{"compound": "Si2GeC", "space_group": "P63mc", "method": "AM05", "density of states within about 0.4 eV of the Fermi level [states/eV per atom]": 0.200}
{"compound": "alpha-Bi2Pd", "space_group": "C2/m", "system": "(110) surface, 8.2 Å film", "method": "PET-OMat-S (machine-learned potential)", "surface energy [J/m2]": 0.6}
{"compound": "HfZrO4", "space_group": "Pc, no. 7", "system": "(010) slab, 5.2 Å film", "method": "PBE0@PBE", "theoretical band gap [eV]": 6.5}
{"compound": "3R-MoSSe", "space_group": "R3m, no. 160", "system": "nanosheet, 2 layers", "method": "PBE+D2", "remark": "doubtful", "ionization energy [eV]": 5.8}
{"compound": "Ce2SnSiO8", "space_group": "I-4m2, no. 119", "method": "PBE", "remark": "doubtful", "hole mass (harmonic mean over directions) [m_e]": 3.015}
{"compound": "In3AsSb2", "space_group": "P3m1, no. 156", "system": "magnesium dopant on an indium site (Mg_{In}) (next to 1 As and 3 Sb), 1 in 12", "method": "PBEsol", "density of states within about 0.4 eV of the Fermi level [states/eV per atom]": 0.154}
{"compound": "LiBC5", "space_group": "Amm2, no. 38", "system": "neutral boron self-interstitial (B_{i}), 28-atom cell", "method": "PBE", "density of states within about 0.4 eV of the Fermi level [states/eV per atom]": 0.089}
{"compound": "petříčekite (CuSe2)", "system": "(100) slab, 12.5 Å film", "method": "PBEsol", "theoretical band gap [eV]": 0.0, "observed": "bulk CuSe2 (phase not stated): band gap 0 eV (a metal, no gap)"}
{"compound": "beta-MoB2", "space_group": "R-3m, no. 166", "system": "(11-20) slab, 4.5 Å film", "method": "LDA", "remark": "doubtful: it includes the strain energy of another functional's geometry", "surface energy [J/m2]": 3.5}
{"compound": "BN", "space_group": "P-6m2, no. 187", "method": "non-SCC DFTB+LJ (tight binding)", "remark": "doubtful", "mean electron effective mass [m_e]": 0.80}
{"compound": "CdI2-type HfSe2", "method": "HSE06@PBE", "theoretical band gap [eV]": 1.0, "observed": "band gap 1.1 eV"}
{"compound": "Li2ClF", "space_group": "P4/mmm, no. 123", "system": "(110) slab, 9.5 Å film", "method": "PBEsol+D3(BJ)", "remark": "doubtful: the cells may differ in a second way, such as a distortion that only some of them made, so their differences needn't come from the stated change", "ionization energy [eV]": 7.4}
{"compound": "CaZn2AsSb", "space_group": "P3m1, no. 156", "system": "neutral vacant antimony site (Va_{Sb}), 30-atom cell, from the pure elements", "method": "PBEsol", "formation energy [eV]": 2.0}
{"compound": "TaNbC2", "space_group": "P-6m2, no. 187", "system": "(11-20) slab, 6.1 Å film", "method": "PBE", "remark": "doubtful: it includes the strain energy of another functional's geometry", "surface energy [J/m2]": 2.6}
{"compound": "MoP2", "space_group": "Cmc21, no. 36", "system": "(010) slab, 22.5 Å film", "method": "WC", "density of states within about 0.2 eV of the Fermi level [states/eV per atom]": 0.223}
{"compound": "Co2PtNi3Si6", "space_group": "Pm, no. 6", "system": "palladium dopant on a nickel site (Pd_{Ni}) (site 1 of 3), 8.33% Pd", "method": "PBE", "density of states within about 0.4 eV of the Fermi level [states/eV per atom]": 0.280}
{"compound": "TiH2", "system": "slab model of the (111) surface, about 10 Å thick, with Br for the outermost H", "method": "PBE", "height between the outermost atoms [Å]": 11.53, "distance from a replaced site to the nearest atom of the rest of the film [Å]": 2.553}
{"compound": "In2PSb", "space_group": "R3m, no. 160", "system": "(11-20) slab, 6.5 Å film", "method": "SevenNet-0 (machine-learned potential)", "surface energy [J/m2]": 0.3}
{"compound": "KYCdAs2", "space_group": "Cmc21", "method": "PBE", "remark": "doubtful: it includes the strain energy of another functional's geometry", "formation energy [eV/atom]": -0.7}
{"compound": "AlB2-type HfB2", "system": "neutral vacant boron site (Va_{B}), 24-atom cell", "method": "r²SCAN", "density of states within about 0.4 eV of the Fermi level [states/eV per atom]": 0.224}
{"compound": "Cu2InAl3", "space_group": "Fmm2, no. 42", "system": "(110) slab, 4.4 Å film", "method": "PBE", "work function [eV]": 4.3}
{"compound": "ε-TaN", "space_group": "P-62m, no. 189", "system": "(10-10) slab, 7.5 Å film", "method": "PBEsol", "surface energy [J/m2]": 3.0}
{"compound": "Nb2SC MAX phase", "space_group": "P63/mmc, no. 194", "system": "(11-20) slab, 4.9 Å film", "method": "r²SCAN", "remark": "doubtful: it includes the strain energy of another functional's geometry", "surface energy [J/m2]": 1.9}
{"compound": "TiVC2", "space_group": "P4/mmm, no. 123", "system": "(110) slab, 10.5 Å film", "method": "PBEsol", "density of states within about 0.2 eV of the Fermi level [states/eV per atom]": 0.440}